Computed values

With r2SCAN meta-GGA, we obtain for BaRhPdSb2 in P4/nmm a width of the photon-energy range with hyperbolic dispersion of 0.15 eV and a ⟨ε2^inter⟩ (800–2500 nm) of 25. Calculations on ScAg2 in Cmcm with r2SCAN meta-GGA yield a width of the photon-energy range with hyperbolic dispersion of 0.00 eV and a ⟨ε2^inter⟩ (800–2500 nm) of 28.